Simulation summary

According to r2SCAN+U shifted to the HSE06 gap, PbCrReO6 [P312] has a refractive index at 589 nm (E ⊥ c) of 3.20 and a refractive index n in the crystallographic c direction at λ = 589 nm of 3.07.
According to r2SCAN+rVV10, Er2TeSe2 [Immm] has a hole mass along the a-axis of 0.32 m_0, a hole effective mass along the c axis of 0.39 m_0 and a hole mass along the b-axis of 1.3 m_0.
At the r2SCAN level, Ag2Pd3O8 [C2/m] shows a μ_0M_s of 0.014 T and a spin polarization at the Fermi level of -11 %.
At the r2SCAN level, Ca3Pd2Pt [P4/mmm] shows an unscreened plasma frequency of 3.96 eV, an rms Fermi velocity ⟨v_F²⟩^(1/2) of 6.88 ×10⁵ m/s, a product of resistivity and mean free path of 23.4 ×10⁻¹⁶ Ω m², a minimum plasma frequency of 3.66 eV, a maximum plasma frequency of 4.51 eV and a figure of merit ρλ along the optimal transport axis of 20.4 ×10⁻¹⁶ Ω m².
According to r2SCAN, Sc4Pd2CuGa [R-3m] has a C11 of 165 GPa, a C12 of 81.8 GPa, a C13 of 70.3 GPa, a C33 of 173 GPa, a C44 of 39.6 GPa and a C14 of -9.3 GPa.
According to r2SCAN, GdPtSn [P-62m] has a μ_Gd of 7.07 μ_B.
According to r2SCAN, ZrZn3 [Pmmn] has a Re(ε) at 633 nm of -1.2 and an Im(ε) at 633 nm of 13.
At the r2SCAN level, SrIrO3 [P-1] shows an E_f of -1.81 eV atom⁻¹.
According to r2SCAN, Li2CoSnS4 [Pc] has a band center ε_3p − E_VBM of occupied S states of -2.46 eV.
At the r2SCAN level, Ba3CaBi2O9 [Immm] shows a theoretical direct band gap with SOC of 1.06 eV.
According to r2SCAN, TiCo6P4 [P-6m2] has an unscreened Drude plasma frequency ħω_p of 1.63 eV, an unscreened plasma energy (minimum over polarisation directions) of 1.45 eV, a lowest bulk plasmon energy of 21.86 eV, a solar absorptance of an opaque sample of 47 %, a visible light transmittance of a 10 nm film of 18 % and a hyperbolic spectral bandwidth Δ(ħω) of 0.00 eV.
At the r2SCAN+rVV10 level, C12H12CoO6 [P21/c] shows a modulus of elasticity in shear of 13.4 GPa, a Young's modulus E of 35.2 GPa, a Poisson coefficient of 0.31, a D_calc of 1.79 g cm⁻³, a bulk modulus −V(∂P/∂V) of 18.7 GPa and an AU of 7.1.
According to r2SCAN, Sn-119 Mossbauer data on LaRh3SnB [Cmcm] has a Sn Mössbauer shift δ (w.r.t. CaSnO3 or SnO2) of 1.77 mm/s, a Sn Mössbauer ΔEQ of 1.42 mm/s, an EFG tensor eigenvalue Vzz for Sn of -17.2 ×10²¹ V/m² and a η of the EFG at Sn of 0.08.
At the r2SCAN+rVV10 level, LaMgBi2 [P4/nmm] shows a μ_La of 0.13 μ_B.
At the r2SCAN level, Pd3Zn3Al2 [P-62m] shows a number of 4d electrons per palladium atom in filled states of 9.4, a normalized first moment of the occupied Pd 4d projected density of states about EF of -3.91 eV, a number of 3d electrons per zinc atom in filled states of 10, a normalized first moment of the occupied Zn 3d projected density of states about EF of -7.76 eV, a number of 3p electrons per aluminum atom in filled states of 2.6 and a normalized first moment of the occupied Al 3p projected density of states about EF of -4.04 eV.
According to r2SCAN, Ba2TiIrO6 [Fm-3m] has a site-averaged Ir spin moment (incl. induced contributions) of 0.99 μ_B.